With DFT-PBEsol, we obtain for the Cd_Ru defect in hcp ruthenium (P63/mmc) (remark: this method missed its lab check) an Ω_rel of 4.6 Å³, a strain derivative of the formation energy under tensile biaxial strain in the (001) plane of -104 meV/% and a strain coefficient of the formation energy for uniaxial stress along [100], tension positive of -38 meV/%. With r2SCAN (VASP), we obtain for Sn_Ga at the ISF on the (111) plane in gallium arsenide (GaAs) (F-43m) (in the q = +1 charge state) a tin Bader net charge at the nearest site to the fault plane of 0.8 e, a distance from Sn on the site closest to the fault plane to its nearest As neighbor of 2.602 Å, a distance of the Sn atom from its nominal position when occupying the site nearest the fault plane of 0.00 Å, a Bader charge of Sn far from the fault of 0.8 e, a d_min(Sn–As) far from the fault of 2.599 Å and a distance of the Sn atom from its ideal site in the bulk-like region far from the fault of 0.00 Å. With DFT-HSE06, we obtain for N_O in amorphous Ga-Zn oxide (Ga:Zn = 1:5) (O site with Ga–O = 1.84 Å and Zn–O = 1.96, 2.06, 2.15 Å before defect formation, EF = E_CBM, chemical potentials from ½N2 and ½O2) (remark: a learned potential made the glass; not checked against measurements, and a related check on crystals missed; a single hole may be bound too weakly; one site in one model) a formation energy in charge state 0 of 4.71 eV. With RPBE on rescaled r2SCAN geometries, we obtain for an unsupported (110) film with a thickness of 0.63 nm, made of ruthenium aluminide (RuAl) (Pm-3m) (3 atomic layers thick, top surface covered by an ordered nitrogen overlayer at 7.9 atoms nm⁻², T = 300 K, current ∥ [001]) (remark: not checked against measurements) a ballistic conductance per unit width for a Fermi level shift of -0.2 eV of 8.72 G₀/nm, a ballistic conductance per unit width for a Fermi level shift of -0.1 eV of 8.32 G₀/nm, a ballistic conductance per unit width for a Fermi level shift of +0.1 eV of 4.87 G₀/nm and a ballistic conductance per unit width for a Fermi level shift of +0.2 eV of 5.33 G₀/nm.